First-principles data

crystal; case; method; remark; result
α-cristobalite SiO2(101) with 4.9 single silanols per nm²; "band of the bend of NH bonded to Hf and N (mixed with the rock of CH3 bonded to N; the higher in wavenumber of 2 such; one mode per cell) at the reacting site after the step O-HfCl3* + Me2NNH2 → O-HfCl2(NHNMe2)* + HCl (earlier: HfCl4 binds at O-H and loses Cl as HCl), 1.6 nm² cell"; PBEsol; "such values missed their lab check in r2SCAN+rVV10; the product may have lower forms"; harmonic frequency ω 1244 cm-1
Ru(0001) (clean); band of the C-O stretch of CO bonded to Ru (one mode per cell) at the reacting site after the step CoCp(CO)2 → Co(C5H5)(CO)* + CO*, 1.0 nm² cell; r²SCAN+rVV10; "such values missed their lab check in r2SCAN+rVV10; the product may have lower forms"; "harmonic frequency ω 1986 cm-1; harmonic frequency of the deuterated isotopologue (D replacing H) 1986 cm-1"
hydroxylated (-111)-oriented monoclinic HfO2 surface with 2.3 × 10¹⁴ terminal and 2.3 × 10¹⁴ bridging OH per cm²; "loss peak (mostly the O-H stretch of hydrogen-bonded OH bonded to two Hf; the lower in wavenumber of 2 such) in the infrared difference spectrum (after less before, reacting groups only, field normal to the surface, 20 cm-1 line width) of the step O-H* + O-MoO2Cl* → (O)2MoO2* + HCl (earlier: MoO2Cl2 binds at O-H and loses Cl as HCl), 1.3 nm² cell"; r²SCAN+rVV10; "such values missed their lab check in r2SCAN+rVV10; other bonds also changed, which the equation doesn't show; the product may have lower forms"; harmonic frequency ω 3250 cm-1
2H-WSe2; Ta–P complex (Ta_W–P_Se), 2H polytype, at the measured lattice, charge 0, Cs symmetry, local vibrational mode: the 2nd highest of 3; r2SCAN; -; harmonic frequency ω 363 cm-1